- one C atom on free-standing graphene with a divacancy rebuilt as three pentagons and three heptagons, where it lands: r2SCAN+rVV10 (remark: bonds of the sheet break open) out-of-plane distance from the sheet's midplane 0.71 angstrom, partial charge on C (Bader) 0.09 e, local moment of C in the PAW sphere 0.48 μ_B, shortest distance from the guest C to the sheet's C 1.34 Å, maximum displacement magnitude u_max among sheet atoms 0.80 angstrom
- MIM structure with a monoclinic HfO2(001) dielectric and TiN(111) electrodes, Ti atom (bonded to 3 N at 2.01 to 2.10 Å and 2 O at 2.02 to 2.19 Å; 2.0 Å from the defect's centre; in the electrode's outer plane) at an O vacancy (0.9 Å outside the electrode's outer plane) in a stack: LAK ΔSCF on r2SCAN geometries (remark: atoms' shifts narrowly missed their lab check; one small model of the interface) Ti 2p3/2 core-electron binding energy (CEBE) from the Fermi level, with one-line calibration to experiment 454.58 eV, Ti 2p CLS vs. the average BE in the defect-free electrode interior -0.50 eV
- reaction of adsorbed Al(C2H5)3 with adsorbed CuI to form adsorbed Al(C2H5)3I and an adsorbed copper atom on Al/Cu-terminated η2-CuAl(001), with cell axes ordered b < c < a: rev-vdW-DF2 (remark: this method puts whole depositions too far uphill) ΔE_rxn (species adsorbed separately) 0.65 eV
- Al2O3 layer on the (001) surface of germanium, O atom (bonded to 4 Al at 1.79 to 2.08 Å; 2.5 Å from the defect's centre; 2.9 Å into the amorphous Al2O3 from the interface) at an O vacancy (charge +2; 3.5 Å into the amorphous Al2O3 from the interface) in a stack: r2SCAN ΔSCF on HSE06 geometries (remark: atoms' shifts narrowly missed their lab check; one small model of the interface; includes a wider rearrangement of the stack) O 1s binding energy shift relative to the average inside the defect-free amorphous Al2O3 1.34 eV
- interstitial O near the interface of HfO2 on GaN(0001), 3.5 Å into the amorphous HfO2 from interface 1, the Ga face, (0001), of GaN against HfO2, bonded to 3 Hf + 1 O at charge 0, bonded to 4 Hf at charge -2: r²SCAN (remark: one site in one model; includes a wider rearrangement of the stack; not converged with the cell's size; the same calculation in HSE06 missed its lab check) effective correlation energy U for defect charge q = -1 -0.60 eV
- gas-phase dissociation GeMe3(NiPr2) → GeMe2(NiPr2) + CH3: r2SCAN-D4//ωB97X-D3(BJ) (remark: not checked against measurements) bond dissociation energy at 0 K 2.94 eV
- ClF3-adsorbed hydroxylated bixbyite Y2O3 (111) surface, 3.1 bridging OH groups/nm², coverage 0.52 per nm², reacted: split into F2Cl (on O and Y) and F (on Y), 1 Cl-F bond opened: rev-vdW-DF2//r2SCAN+rVV10 (remark: not checked against measurements; other products may be lower) reactive adsorption energy from the gas (negative if exothermic) -4.35 eV
- surface reaction Al(CH3)Cl_ads → AlCl_ads + CH3_ads over Co(0001): harmonic transition-state theory on r2SCAN+rVV10//rev-vdW-DF2 (remark: the same calculation in rev-vdW-DF2 missed its lab check on barriers) log10(k_1/s⁻¹), forward step, T = 200 °C 8.6
- As dangling bond (backed by two Ga and one Al) with added NH2 near the interface of Al2O3 on As-terminated GaAs(001), 1.0 Å into the GaAs from interface 2, the lower As-terminated (001) face of GaAs against Al2O3: HSE (remark: one site in one model; a metastable level; a lower structure may be missing; the passivant also bonds to other atoms; includes a wider rearrangement of the stack; this method missed its lab check) +2/+1 CTL relative to the GaAs VBM 0.05 eV
- loss of the acetylacetonate ligand from Ir(acac)(CO)2* to give Ir(CO)2* + acac* on Ir(111) bearing 15.5 preadsorbed Zn per nm², 1.61 nm² cell, acac: acetylacetonate: RPBE//rev-vdW-DF2 (remark: DFT didn't follow the whole path; it binds differently on the clean surface) difference in gas-referenced transition-state energy between the covered and clean surfaces (covered − clean) 1.54 eV
- diffusion of the interstitial Cu along the Σ9 (221)[1-10] symmetric tilt grain boundary in rock-salt TiN: GGA-PBEsol (remark: not checked against measurements) E_m along [1-10] 1.76 eV
- wurtzite AlN in P63mc, vanadium (V, which isn't a vacancy) on Al's site, charge -1, spin 3/2, about C1 symmetry, nucleus: Al with 4 N at 1.83 to 1.91 Å, 3.11 Å from the atom with the most spin: r2SCAN on HSE06 geometries quadrupole coupling constant C_Q(²⁷Al) -5.00 MHz, spin-up minus spin-down electron count in the atom's Voronoi cell 0.033 electrons